Calculated properties

1. Mn₃FeIr₁₂ (Im3̄m, #229): GGA-PBEsol total magnetic moment per atom 0.51 μ_B/atom
2. CaCdI₄ (C2/m, #12), neutral iodine antisite on the calcium site, 36-atom cell, from the pure elements: MACE-MPA-0+D3(BJ) (machine-learned potential) defect formation enthalpy ΔHf 5.69 eV
3. tetragonal yttrium orthoniobate(101) slab (I4₁/a, #88), 9.3 Å film: HSE12s conduction band minimum below the vacuum level 1.29 eV
4. K₂NaInAs₂ (C2/c, #15), phosphorus incorporated on the arsenic sublattice, 1 in 8: evGW@r2SCAN computed largest spacing between adjacent energy levels near the Fermi level 1.229 eV, computed gap between the highest occupied and lowest unoccupied levels 1.229 eV
5. Cu₂HgSnSSe₃ (Cm, #8), chlorine incorporated on the selenium sublattice (site 1 of 2), 1 in 12: GGA-PBEsol substitution energy 0.10 eV
6. ScAgSn (P6₃mc, #186), cadmium incorporated on the tin sublattice, 1 in 12: GGA-PBEsol electronic density of states near the Fermi level (within about 0.4 eV) 0.380 states/eV per atom
7. Sc2TeS (R3m), neutral S-on-Te antisite, 28-atom cell: HSE (remark: doubtful: the average over energy may be far from the value at the Fermi level itself, and can even change the other way) electronic density of states near the Fermi level (within about 0.4 eV) 0.290 states/eV per atom
8. Hf₂NiSi₂ (C2/m, #12), neutral hafnium vacancy (8-fold site), 30-atom cell: EV93 (remark: doubtful: the average over energy may be far from the value at the Fermi level itself, and can even change the other way) electronic density of states near the Fermi level (within about 0.4 eV) 0.493 states/eV per atom
9. Ga3Al5As3Sb5 (Cm), Ge substituting for As (site 1 of 3), 1 in 9: r²SCAN unit-cell parameter a 7.300 angstrom, lattice parameter b 4.217 angstrom, unit cell dimension c 27.92 angstrom, average bond length at the dopant site (4 nearest neighbors) 2.472 angstrom, relative change in volume per atom -0.059 %
10. Hf₂FeCu (Fm3̄m, #225): r²SCAN unit-cell parameter a 6.381 angstrom
11. In7P6As (Cm): HSE heat of formation -0.34 eV atom⁻¹
12. Cu₂ZnIn₂Se₄S (Cm, #8): GGA-PBEsol shear modulus (VRH average) 24.36 GPa, VRH Young's modulus 64.98 GPa, highest phonon frequency at q = 0 for the cell used in the calculation 302.9 cm-1, formation energy referenced to the Cm phases of Cu₂ZnIn₂Se₅ and Cu₂ZnIn₂S₅ 2.261 meV per atom, Poisson's ratio νH in the Hill approximation 0.334, polycrystalline longitudinal sound velocity 4.195 km/s
13. PtPd9Bi2 (P4/mmm): r2SCAN+SOC electronic density of states near the Fermi level (within about 0.4 eV) 0.865 states/eV per atom
14. LaNi₂In (R3̄m, #166): SCAN+rVV10 (remark: doubtful: it includes the strain energy of another functional's geometry) heat of formation -0.39 eV atom⁻¹
15. LaIrGe, (001)-oriented film, about 10 Å thick (on the ordered crystal's own axes), with Y for the outermost La: GGA-PBEsol computed bandgap energy 0.00 eV
16. PdAu₂Cu₂Zn₂, (001)-oriented film, about 12 Å thick (on the ordered crystal's own axes), with Cd for the outermost Au: r²SCAN (remark: doubtful) electronic density of states near the Fermi level (within about 0.2 eV) 0.366 states/eV per atom